| Crystal | Space group | System | Functional | Remark | Result |
|---|---|---|---|---|---|
| SnGeTa2O6 | C2 | - | MACE-MPA-0 (machine-learned potential) | - | highest Γ-point phonon frequency of the simulation cell 713.4 cm^-1 |
| Ba3Fe2SnO9 | P-3m1 | - | HSE | - | highest Γ-point phonon frequency of the simulation cell 718.0 cm^-1; largest atomic spin magnetic moment 3.730 μB |
| Al8Ag7Ni | Pm-3m, cubic | - | PET-OMat-S (machine-learned potential) | - | highest Γ-point phonon frequency of the simulation cell 264.9 cm^-1 |
| Ba2GeO4 | P2_1/m, monoclinic | - | rigid-ion Morse (force field) | - | highest Γ-point phonon frequency of the simulation cell 864.5 cm^-1 |
| V2MgSr2O8 | R-3m, rhombohedral | - | PET-OMat-S (machine-learned potential) | - | highest Γ-point phonon frequency of the simulation cell 979.8 cm^-1 |
| GaInSc4Y2C2 | I4/mmm, tetragonal | - | HSEsol | - | highest Γ-point phonon frequency of the simulation cell 563.5 cm^-1; formation energy referenced to the P4/mmm phases of YSc2InC and YSc2GaC 3.090 meV per atom; isotropic Poisson ratio (VRH) 0.167; polycrystalline longitudinal elastic wave velocity v_l 6.764 km/s; polycrystalline transverse sound velocity 4.278 km/s; Debye temperature from elastic constants 520.7 K |
| Zn4P2BrCl | I-4 | - | SevenNet-0 (machine-learned potential) | - | highest Γ-point phonon frequency of the simulation cell 331.1 cm^-1; formation energy referenced to the I-42d phases of Zn2PBr and Zn2PCl 2.253 meV per atom |
| ZrAl4SiO10 | Amm2, orthorhombic | - | MACE-MPA-0 (machine-learned potential) | - | highest Γ-point phonon frequency of the simulation cell 902.3 cm^-1 |
| Ti2HfCo6Si6 | Fmmm, orthorhombic | - | SevenNet-0 (machine-learned potential) | - | highest Γ-point phonon frequency of the simulation cell 523.7 cm^-1 |
| In4Cu4Pb5Mg | C2/m, monoclinic | - | PET-OMat-S (machine-learned potential) | - | highest Γ-point phonon frequency of the simulation cell 208.3 cm^-1 |
| KCsAs3 | Fmmm, orthorhombic | - | PET-MAD-S 1.6 (machine-learned potential) | - | highest Γ-point phonon frequency of the simulation cell 297.1 cm^-1 |
| Rh4Ir3Co3La2 | Imm2, orthorhombic | - | MACE-MPA-0 (machine-learned potential) | - | highest Γ-point phonon frequency of the simulation cell 215.9 cm^-1; formation energy referenced to the P6/mmm phases of LaIr3Rh2 and LaCo3Rh2 -13.07 meV per atom |
| InCu2BaSeS3 | Cm, monoclinic | - | MACE-MPA-0 (machine-learned potential) | - | highest Γ-point phonon frequency of the simulation cell 304.6 cm^-1; formation energy referenced to the I-42m phases of BaCu2InS4 and BaCu2InSe4 -1.960 meV per atom |
| As3PSe6 | Cm, monoclinic | - | PET-OMat-S+D3(BJ) (machine-learned potential) | - | highest Γ-point phonon frequency of the simulation cell 354.6 cm^-1 |
| Zr3Hf2TiPd6 | Cmmm | - | PET-MAD-S 1.6 (machine-learned potential) | - | highest Γ-point phonon frequency of the simulation cell 264.1 cm^-1; formation energy referenced to the P4/mmm phases of ZrTiPd2 and ZrHfPd2 0.289 meV per atom |
| V3AlO6 | Cm, monoclinic | - | SevenNet-0 (machine-learned potential) | - | highest Γ-point phonon frequency of the simulation cell 664.5 cm^-1 |
| TiRbKBrCl5 | Imm2, orthorhombic | - | PET-OMat-S (machine-learned potential) | - | highest Γ-point phonon frequency of the simulation cell 319.8 cm^-1 |
| Pb8S2TeSe5 | I4/mmm | - | GFN1-xTB (tight binding) | - | highest Γ-point phonon frequency of the simulation cell 257.6 cm^-1; formation energy referenced to the P4/mmm phases of Pb4STe3 and Pb4SSe3 6.395 meV per atom |
| HgKCsTe | P4_222, tetragonal | - | MACE-MPA-0 (machine-learned potential) | - | highest Γ-point phonon frequency of the simulation cell 127.4 cm^-1 |
| BiInRb2I6 | Fm-3m, cubic | - | GGA-PBEsol | - | highest Γ-point phonon frequency of the simulation cell 114.2 cm^-1; harmonic mean of the directional hole effective masses 0.048 m_e |
| rocksalt NaBr | Fm-3m, cubic | - | GGA-PBEsol | - | highest Γ-point phonon frequency of the simulation cell 150.9 cm^-1 |
| WO2F2 | - | free-standing 2D crystal | r²SCAN | doubtful | highest Γ-point phonon frequency of the simulation cell 971.8 cm^-1 |
| Zn6AuCu2Ta3 | Cmmm, orthorhombic | - | SevenNet-0 (machine-learned potential) | doubtful: it relaxed to a cell whose proportions differ from the given one's by over 8% | highest Γ-point phonon frequency of the simulation cell 210.2 cm^-1; formation energy referenced to the P4/mmm phases of TaCuZn2 and TaAuZn2 -3.614 meV per atom |
| TiZr2SiO8 | Pm, monoclinic | - | SevenNet-0 (machine-learned potential) | - | highest Γ-point phonon frequency of the simulation cell 841.6 cm^-1 |
| ZrAg3NaSe2S2 | Cmm2, orthorhombic | - | Hartree-Fock | - | highest Γ-point phonon frequency of the simulation cell 377.3 cm^-1; formation energy referenced to the P-43m phases of NaAg3ZrSe4 and NaAg3ZrS4 -1.467 meV per atom |
| Al2AuAg3 | Amm2, orthorhombic | - | MACE-MPA-0 (machine-learned potential) | - | highest Γ-point phonon frequency of the simulation cell 228.4 cm^-1; formation energy referenced to the I4/mmm phases of Au2Al and Ag2Al -16.12 meV per atom |
| SnCuInS3 | Ama2, orthorhombic | - | MACE-MPA-0 (machine-learned potential) | - | highest Γ-point phonon frequency of the simulation cell 264.5 cm^-1 |
| Co2RhAg2Al5 | Amm2 | - | MACE-MPA-0 (machine-learned potential) | doubtful: it relaxed to a cell whose proportions differ from the given one's by over 8% | highest Γ-point phonon frequency of the simulation cell 334.1 cm^-1 |
| CaBaCs4Cl4IBr3 | Amm2, orthorhombic | - | MACE-MPA-0 (machine-learned potential) | - | highest Γ-point phonon frequency of the simulation cell 242.2 cm^-1 |
| Hg4Mg6SeSTe8 | Pm, monoclinic | - | PET-OMAD-S (machine-learned potential) | - | highest Γ-point phonon frequency of the simulation cell 270.7 cm^-1; formation energy referenced to the R3m phases of Mg3Hg2STe4 and Mg3Hg2SeTe4 -1.022 meV per atom |
| Rb6TeSe5 | P31m | - | GGA-PBEsol | - | highest Γ-point phonon frequency of the simulation cell 246.6 cm^-1 |
| Mg2Fr4SeS3 | Cm, monoclinic | - | PET-MAD-S 1.6 (machine-learned potential) | doubtful: it relaxed to a cell whose proportions differ from the given one's by over 8% | highest Γ-point phonon frequency of the simulation cell 366.1 cm^-1; formation energy referenced to the Ibam phases of Fr2MgS2 and Fr2MgSe2 -4.521 meV per atom |